1. TiHf3S2Se6 in C2/m, No. 12, two-dimensional crystal, 2-layer: r²SCAN calculated smallest direct gap 0.395 eV
2. (110) Ni2ZrSc surface in Fm-3m, No. 225, 11.1 Å slab: r2SCAN+rVV10 work function 3.68 eV
3. (010) CdSbO2Cl surface in P2_1/m, No. 11, 8.0 Å slab: vdW-DF3-opt1 (remark: doubtful: it includes the strain energy of another functional's geometry) surface energy 0.59 J/m2
4. (0001) AlZn2Ca4 surface in R-3m, No. 166, 8.4 Å slab: GGA-PBEsol density of states within about 0.2 eV of the Fermi level 0.616 states/eV per atom
5. (100) Fe2YGe2 surface in I4/mmm, No. 139, 5.9 Å slab: CHGNet 0.3.0 (machine-learned potential) surface energy 1.13 J/m2
6. FeCoSn4 in I422, neutral Sn vacancy, 24-atom cell: BEEF-vdW (remark: doubtful) net spin moment of the cell 10.33 μB
7. SnPb2STeSe in Cmcm, No. 63: r²SCAN volume 30.2 Å³/atom
8. ZrIBr2 in Amm2, No. 38, Se substituting for I (Se_I), 1 of 8 replaced: MS1 (remark: doubtful: it includes the strain energy of another functional's geometry) substitution energy -0.35 eV
9. rock-salt GaTe, In substituting for Ga (In_Ga), 1 of 27 replaced: SevenNet-l3i5 (machine-learned potential) substitution energy -0.17 eV
10. Al6Cu3Ni2Pt in P4mm, No. 99: GGA-PBEsol density of states within about 0.4 eV of the Fermi level 0.261 states/eV per atom
11. (010) PdTa4 surface in Fmmm, No. 69, 6.7 Å slab: r2SCAN+SOC density of states within about 0.2 eV of the Fermi level 0.897 states/eV per atom
12. IrGe4 in P3_121, No. 152, Bi substituting for Ge (Bi_Ge) (site 2 of 3), 1 of 24 replaced: optB88-vdW (remark: doubtful: it includes the strain energy of another functional's geometry) substitution energy 0.67 eV
13. Ga7Hf in Fm-3m, No. 225, Pb substituting for Ga (Pb_Ga) (next to 12 Ga), 1 of 28 replaced: DFT-LDA density of states within about 0.4 eV of the Fermi level 0.463 states/eV per atom
14. MnNaKH6 in F-43m, No. 216: LDA (VWN) mean electron mass 2.23 m_e
15. GaIrFe in P-62m, No. 189: PET-OMat-S (machine-learned potential) volume 14.2 Å³/atom
16. GaRu4Sc5 in P4/mmm, No. 123: GGA-PBEsol density of states within about 0.4 eV of the Fermi level 0.714 states/eV per atom
17. TiCu4 in Pnma, (100) surface, 8.9 Å film: r2SCAN+D3(BJ) surface energy 2.48 J/m2
18. η-Ti3N2, O substituting for N (O_N), 1 of 14 replaced: WC (remark: doubtful: it includes the strain energy of another functional's geometry) substitution energy -1.07 eV
19. (110) monoclinic Pt3Si surface, 4.5 Å slab: GGA-PBEsol work function 5.48 eV
20. Ca2YAg in P4mm, (110) surface, 7.7 Å film: HSE work function 2.90 eV
21. Y8C4Bi in C2/m, neutral Y vacancy (site 2 of 4), 26-atom cell: r²SCAN density of states within about 0.4 eV of the Fermi level 0.581 states/eV per atom
22. KCl2 in C2/m, No. 12: HSE12 calculated band gap 4.77 eV
23. AsOF in Pna21, neutral F vacancy, 24-atom cell: rVV10 (remark: doubtful: it relaxed to a cell whose proportions differ from the given one's by over 8%) calculated widest gap near the Fermi level 1.640 eV, calculated gap between filled and empty levels 0.824 eV
24. Al2PAs in R-3m, No. 166: OFR2 density of states within about 0.2 eV of the Fermi level 0.315 states/eV per atom